DFT results

HSE06+SOC predicts that holes in HgCd2SeS2 (space group Cmc2_1, no. 36) has a thermoelectric power at 600 K and a carrier density of 1e+18 cm⁻³ of 632 uV/K, a thermoelectric power at 600 K and a carrier density of 1e+19 cm⁻³ of 435 uV/K, a thermoelectric power at 600 K and a carrier density of 1e+20 cm⁻³ of 246 uV/K and a thermoelectric power at 600 K and a carrier density of 1e+21 cm⁻³ of 104 uV/K.

r2SCAN+SOC predicts that electrons in Ge2SeS (space group R3m) (remark: The undoped crystal's own electrons and holes change the coefficient by 10 μV/K or more up to 10¹⁹ per cm³ at 600 K and up to 10¹⁹ at 900 K, and the second set's often at heavier doping and lower temperature too. Those values hang on the gap, and on giving electrons and holes the same relaxation time. r2SCAN usually makes a gap too narrow. HSE06 gives these bands a gap of 0.64 eV) has a thermoelectric power at 600 K and a carrier density of 1e+18 cm⁻³ of -199 uV/K, a thermoelectric power at 600 K and a carrier density of 1e+19 cm⁻³ of -386 uV/K, a thermoelectric power at 600 K and a carrier density of 1e+20 cm⁻³ of -225 uV/K and a thermoelectric power at 600 K and a carrier density of 1e+21 cm⁻³ of -76 uV/K.

r2SCAN+SOC gives holes in Rb3TiF7 (space group P4/mbm, no. 127) (remark: The holes are so heavy that they may hop rather than move in bands, which the calculation assumes) a thermoelectric power at 600 K and a carrier density of 1e+18 cm⁻³ of 858 uV/K, a thermoelectric power at 600 K and a carrier density of 1e+19 cm⁻³ of 660 uV/K, a thermoelectric power at 600 K and a carrier density of 1e+20 cm⁻³ of 461 uV/K and a thermoelectric power at 600 K and a carrier density of 1e+21 cm⁻³ of 261 uV/K.

HSE06+SOC gives electron transport in LaCuZnP2 (space group P3m1, no. 156) a thermoelectric power at 600 K and a carrier density of 1e+18 cm⁻³ of -404 uV/K, a thermoelectric power at 600 K and a carrier density of 1e+19 cm⁻³ of -371 uV/K, a thermoelectric power at 600 K and a carrier density of 1e+20 cm⁻³ of -188 uV/K and a thermoelectric power at 600 K and a carrier density of 1e+21 cm⁻³ of -66 uV/K.

HSE06+SOC gives holes in ScSbTe3 (space group Pnma) a thermoelectric power at 600 K and a carrier density of 1e+18 cm⁻³ of 602 uV/K, a thermoelectric power at 600 K and a carrier density of 1e+19 cm⁻³ of 405 uV/K, a thermoelectric power at 600 K and a carrier density of 1e+20 cm⁻³ of 217 uV/K and a thermoelectric power at 600 K and a carrier density of 1e+21 cm⁻³ of 58 uV/K.

r2SCAN+SOC gives holes in Y2O2(CN2) (space group P6_3/mmc, no. 194) a thermoelectric power at 600 K and a carrier density of 1e+18 cm⁻³ of 799 uV/K, a thermoelectric power at 600 K and a carrier density of 1e+19 cm⁻³ of 600 uV/K, a thermoelectric power at 600 K and a carrier density of 1e+20 cm⁻³ of 402 uV/K and a thermoelectric power at 600 K and a carrier density of 1e+21 cm⁻³ of 206 uV/K.

HSE06+SOC predicts that holes in ScH3 (space group Fm-3m, no. 225) has a thermoelectric power at 600 K and a carrier density of 1e+18 cm⁻³ of -13 uV/K, a thermoelectric power at 600 K and a carrier density of 1e+19 cm⁻³ of -13 uV/K, a thermoelectric power at 600 K and a carrier density of 1e+20 cm⁻³ of -12 uV/K and a thermoelectric power at 600 K and a carrier density of 1e+21 cm⁻³ of -4 uV/K.

r2SCAN+SOC gives holes in Cu2C3N3H3I2 (space group Cmc21) (remark: The undoped crystal's own electrons and holes change the coefficient by 10 μV/K or more up to 10¹⁹ per cm³ at 900 K, and the second set's often at heavier doping and lower temperature too. Those values hang on the gap, and on giving electrons and holes the same relaxation time. r2SCAN usually makes a gap too narrow. HSE06 gives these bands a gap of 2.00 eV) a thermoelectric power at 600 K and a carrier density of 1e+18 cm⁻³ of 722 uV/K, a thermoelectric power at 600 K and a carrier density of 1e+19 cm⁻³ of 525 uV/K, a thermoelectric power at 600 K and a carrier density of 1e+20 cm⁻³ of 328 uV/K and a thermoelectric power at 600 K and a carrier density of 1e+21 cm⁻³ of 143 uV/K.

HSE06+SOC gives holes in BaCaTaN3 (space group Cmcm, no. 63) a thermoelectric power at 600 K and a carrier density of 1e+18 cm⁻³ of 745 uV/K, a thermoelectric power at 600 K and a carrier density of 1e+19 cm⁻³ of 547 uV/K, a thermoelectric power at 600 K and a carrier density of 1e+20 cm⁻³ of 351 uV/K and a thermoelectric power at 600 K and a carrier density of 1e+21 cm⁻³ of 168 uV/K.

r2SCAN+SOC gives holes in SrIrP (space group P213) (remark: The undoped crystal's own electrons and holes change the coefficient by 10 μV/K or more up to 10²¹ per cm³ at 300 K, up to 10²¹ at 600 K and up to 10²¹ at 900 K, and the second set's often at heavier doping and lower temperature too. Those values hang on the overlap, and on giving electrons and holes the same relaxation time. r2SCAN can close a real gap. HSE06 gives these bands no gap) a thermoelectric power at 600 K and a carrier density of 1e+18 cm⁻³ of 6 uV/K, a thermoelectric power at 600 K and a carrier density of 1e+19 cm⁻³ of 6 uV/K, a thermoelectric power at 600 K and a carrier density of 1e+20 cm⁻³ of 6 uV/K and a thermoelectric power at 600 K and a carrier density of 1e+21 cm⁻³ of 7 uV/K.

r2SCAN+SOC predicts that holes in CaBi2PdO6 (space group R3, no. 146) (remark: The undoped crystal's own electrons and holes change the coefficient by 10 μV/K or more up to 10¹⁸ per cm³ at 900 K, and the second set's often at heavier doping and lower temperature too. Those values hang on the gap, and on giving electrons and holes the same relaxation time. r2SCAN usually makes a gap too narrow. HSE06 gives these bands a gap of 2.23 eV) has a thermoelectric power at 600 K and a carrier density of 1e+18 cm⁻³ of 725 uV/K, a thermoelectric power at 600 K and a carrier density of 1e+19 cm⁻³ of 527 uV/K, a thermoelectric power at 600 K and a carrier density of 1e+20 cm⁻³ of 333 uV/K and a thermoelectric power at 600 K and a carrier density of 1e+21 cm⁻³ of 164 uV/K.

HSE06+SOC predicts that electron transport in monoclinic Ba2MgSi2O7 has a thermoelectric power at 600 K and a carrier density of 1e+18 cm⁻³ of -480 uV/K, a thermoelectric power at 600 K and a carrier density of 1e+19 cm⁻³ of -285 uV/K and a thermoelectric power at 600 K and a carrier density of 1e+20 cm⁻³ of -115 uV/K.

HSE06+SOC gives electron transport in orthorhombic PdS2 a thermoelectric power at 600 K and a carrier density of 1e+18 cm⁻³ of -657 uV/K, a thermoelectric power at 600 K and a carrier density of 1e+19 cm⁻³ of -460 uV/K, a thermoelectric power at 600 K and a carrier density of 1e+20 cm⁻³ of -268 uV/K and a thermoelectric power at 600 K and a carrier density of 1e+21 cm⁻³ of -112 uV/K.

HSE06+SOC gives electrons in Ag8Te3Se (space group P1) a thermoelectric power at 600 K and a carrier density of 1e+18 cm⁻³ of -374 uV/K, a thermoelectric power at 600 K and a carrier density of 1e+19 cm⁻³ of -194 uV/K and a thermoelectric power at 600 K and a carrier density of 1e+20 cm⁻³ of -62 uV/K.

r2SCAN+SOC gives electron transport in Sn2Se3S (space group P-1, no. 2) (remark: The undoped crystal's own electrons and holes change the coefficient by 10 μV/K or more up to 10¹⁸ per cm³ at 600 K and up to 10¹⁹ at 900 K, and the second set's often at heavier doping and lower temperature too. Those values hang on the gap, and on giving electrons and holes the same relaxation time. r2SCAN usually makes a gap too narrow. HSE06 gives these bands a gap of 1.06 eV) a thermoelectric power at 600 K and a carrier density of 1e+18 cm⁻³ of -543 uV/K, a thermoelectric power at 600 K and a carrier density of 1e+19 cm⁻³ of -362 uV/K, a thermoelectric power at 600 K and a carrier density of 1e+20 cm⁻³ of -176 uV/K and a thermoelectric power at 600 K and a carrier density of 1e+21 cm⁻³ of -47 uV/K.

r2SCAN+SOC gives holes in Y3In3TiS8 (space group R-3m, no. 166) (remark: The undoped crystal's own electrons and holes change the coefficient by 10 μV/K or more up to 10¹⁹ per cm³ at 300 K, up to 10¹⁹ at 600 K and up to 10²⁰ at 900 K, and the second set's often at heavier doping and lower temperature too. Those values hang on the gap, and on giving electrons and holes the same relaxation time. r2SCAN usually makes a gap too narrow. HSE06 gives these bands a gap of 0.30 eV) a thermoelectric power at 600 K and a carrier density of 1e+18 cm⁻³ of 66 uV/K, a thermoelectric power at 600 K and a carrier density of 1e+19 cm⁻³ of 79 uV/K and a thermoelectric power at 600 K and a carrier density of 1e+20 cm⁻³ of 90 uV/K.

HSE06+SOC gives holes in InGaF4 (space group C2/c, no. 15) a thermoelectric power at 600 K and a carrier density of 1e+18 cm⁻³ of 630 uV/K, a thermoelectric power at 600 K and a carrier density of 1e+19 cm⁻³ of 432 uV/K, a thermoelectric power at 600 K and a carrier density of 1e+20 cm⁻³ of 237 uV/K and a thermoelectric power at 600 K and a carrier density of 1e+21 cm⁻³ of 65 uV/K.

HSE06+SOC gives electron transport in HgCd2S3 (space group Cc, no. 9) a thermoelectric power at 600 K and a carrier density of 1e+18 cm⁻³ of -335 uV/K, a thermoelectric power at 600 K and a carrier density of 1e+19 cm⁻³ of -156 uV/K and a thermoelectric power at 600 K and a carrier density of 1e+20 cm⁻³ of -49 uV/K.

r2SCAN+SOC predicts that electron transport in orthorhombic CuS (remark: The undoped crystal's own electrons and holes change the coefficient by 10 μV/K or more up to 10²¹ per cm³ at 300 K, up to 10²¹ at 600 K and up to 10²¹ at 900 K, and the second set's often at heavier doping and lower temperature too. Those values, of which some even have their sign reversed, hang on the overlap, and on giving electrons and holes the same relaxation time. r2SCAN can close a real gap. HSE06 gives these bands no gap) has a thermoelectric power at 600 K and a carrier density of 1e+18 cm⁻³ of 16 uV/K, a thermoelectric power at 600 K and a carrier density of 1e+19 cm⁻³ of 16 uV/K, a thermoelectric power at 600 K and a carrier density of 1e+20 cm⁻³ of 16 uV/K and a thermoelectric power at 600 K and a carrier density of 1e+21 cm⁻³ of 18 uV/K.

HSE06+SOC gives holes in Ge2TeSe (space group R3m, no. 160) a thermoelectric power at 600 K and a carrier density of 1e+18 cm⁻³ of -30 uV/K, a thermoelectric power at 600 K and a carrier density of 1e+19 cm⁻³ of 242 uV/K, a thermoelectric power at 600 K and a carrier density of 1e+20 cm⁻³ of 122 uV/K and a thermoelectric power at 600 K and a carrier density of 1e+21 cm⁻³ of 42 uV/K.

HSE06+SOC predicts that holes in Ba2Cd2As3 (space group C2/m, no. 12) has a thermoelectric power at 600 K and a carrier density of 1e+18 cm⁻³ of 530 uV/K, a thermoelectric power at 600 K and a carrier density of 1e+19 cm⁻³ of 345 uV/K, a thermoelectric power at 600 K and a carrier density of 1e+20 cm⁻³ of 150 uV/K and a thermoelectric power at 600 K and a carrier density of 1e+21 cm⁻³ of 13 uV/K.

r2SCAN+SOC gives holes in BaZnZr2N4 (space group Cmcm) (remark: The undoped crystal's own electrons and holes change the coefficient by 10 μV/K or more up to 10¹⁹ per cm³ at 900 K, and the second set's often at heavier doping and lower temperature too. Those values hang on the gap, and on giving electrons and holes the same relaxation time. r2SCAN usually makes a gap too narrow. HSE06 gives these bands a gap of 1.49 eV) a thermoelectric power at 600 K and a carrier density of 1e+18 cm⁻³ of 706 uV/K, a thermoelectric power at 600 K and a carrier density of 1e+19 cm⁻³ of 510 uV/K, a thermoelectric power at 600 K and a carrier density of 1e+20 cm⁻³ of 314 uV/K and a thermoelectric power at 600 K and a carrier density of 1e+21 cm⁻³ of 134 uV/K.

HSE06+SOC gives holes in Mg2Cd3TeS4 (space group I-4m2, no. 119) a thermoelectric power at 600 K and a carrier density of 1e+18 cm⁻³ of 679 uV/K, a thermoelectric power at 600 K and a carrier density of 1e+19 cm⁻³ of 481 uV/K, a thermoelectric power at 600 K and a carrier density of 1e+20 cm⁻³ of 287 uV/K and a thermoelectric power at 600 K and a carrier density of 1e+21 cm⁻³ of 93 uV/K.

HSE06+SOC gives holes in LiClO4 (space group Pnma) a thermoelectric power at 600 K and a carrier density of 1e+18 cm⁻³ of 788 uV/K, a thermoelectric power at 600 K and a carrier density of 1e+19 cm⁻³ of 590 uV/K, a thermoelectric power at 600 K and a carrier density of 1e+20 cm⁻³ of 392 uV/K and a thermoelectric power at 600 K and a carrier density of 1e+21 cm⁻³ of 197 uV/K.

HSE06+SOC gives holes in Sr2ScNbO6 (space group P21/c) a thermoelectric power at 600 K and a carrier density of 1e+18 cm⁻³ of 850 uV/K, a thermoelectric power at 600 K and a carrier density of 1e+19 cm⁻³ of 652 uV/K, a thermoelectric power at 600 K and a carrier density of 1e+20 cm⁻³ of 454 uV/K and a thermoelectric power at 600 K and a carrier density of 1e+21 cm⁻³ of 256 uV/K.

r2SCAN+SOC gives electron transport in NbNiAs (space group Pnma, no. 62) (remark: The undoped crystal's own electrons and holes change the coefficient by 10 μV/K or more up to 10²¹ per cm³ at 300 K, up to 10²¹ at 600 K and up to 10²¹ at 900 K, and the second set's often at heavier doping and lower temperature too. Those values, of which some even have their sign reversed, hang on the overlap, and on giving electrons and holes the same relaxation time. r2SCAN can close a real gap. HSE06 gives these bands no gap) a thermoelectric power at 600 K and a carrier density of 1e+18 cm⁻³ of 4 uV/K, a thermoelectric power at 600 K and a carrier density of 1e+19 cm⁻³ of 4 uV/K, a thermoelectric power at 600 K and a carrier density of 1e+20 cm⁻³ of -1 uV/K and a thermoelectric power at 600 K and a carrier density of 1e+21 cm⁻³ of -42 uV/K.

HSE06+SOC predicts that electron transport in Ba2YAg5S6 (space group C2/m, no. 12) has a thermoelectric power at 600 K and a carrier density of 1e+18 cm⁻³ of -533 uV/K, a thermoelectric power at 600 K and a carrier density of 1e+19 cm⁻³ of -338 uV/K, a thermoelectric power at 600 K and a carrier density of 1e+20 cm⁻³ of -160 uV/K and a thermoelectric power at 600 K and a carrier density of 1e+21 cm⁻³ of -35 uV/K.

HSE06+SOC predicts that electron transport in cubic CsK2Sb has a thermoelectric power at 600 K and a carrier density of 1e+18 cm⁻³ of -398 uV/K, a thermoelectric power at 600 K and a carrier density of 1e+19 cm⁻³ of -227 uV/K and a thermoelectric power at 600 K and a carrier density of 1e+20 cm⁻³ of -140 uV/K.

HSE06+SOC predicts that holes in SrAu2F8 (space group I422, no. 97) (remark: The holes are so heavy that they may hop rather than move in bands, which the calculation assumes) has a thermoelectric power at 600 K and a carrier density of 1e+18 cm⁻³ of 855 uV/K, a thermoelectric power at 600 K and a carrier density of 1e+19 cm⁻³ of 656 uV/K, a thermoelectric power at 600 K and a carrier density of 1e+20 cm⁻³ of 458 uV/K and a thermoelectric power at 600 K and a carrier density of 1e+21 cm⁻³ of 260 uV/K.

r2SCAN+SOC gives electron transport in wurtzite GeSi (remark: The undoped crystal's own electrons and holes change the coefficient by 10 μV/K or more up to 10¹⁸ per cm³ at 600 K and up to 10¹⁹ at 900 K, and the second set's often at heavier doping and lower temperature too. Those values hang on the gap, and on giving electrons and holes the same relaxation time. r2SCAN usually makes a gap too narrow. HSE06 gives these bands a gap of 0.91 eV) a thermoelectric power at 600 K and a carrier density of 1e+18 cm⁻³ of -660 uV/K, a thermoelectric power at 600 K and a carrier density of 1e+19 cm⁻³ of -494 uV/K, a thermoelectric power at 600 K and a carrier density of 1e+20 cm⁻³ of -298 uV/K and a thermoelectric power at 600 K and a carrier density of 1e+21 cm⁻³ of -117 uV/K.

HSE06+SOC gives electron transport in MgSnO3 (space group I4/mcm, no. 140) a thermoelectric power at 600 K and a carrier density of 1e+18 cm⁻³ of -413 uV/K, a thermoelectric power at 600 K and a carrier density of 1e+19 cm⁻³ of -222 uV/K and a thermoelectric power at 600 K and a carrier density of 1e+20 cm⁻³ of -75 uV/K.

HSE06+SOC gives holes in GeSi7 (space group P-43m, no. 215) a thermoelectric power at 600 K and a carrier density of 1e+18 cm⁻³ of 593 uV/K, a thermoelectric power at 600 K and a carrier density of 1e+19 cm⁻³ of 396 uV/K, a thermoelectric power at 600 K and a carrier density of 1e+20 cm⁻³ of 210 uV/K and a thermoelectric power at 600 K and a carrier density of 1e+21 cm⁻³ of 67 uV/K.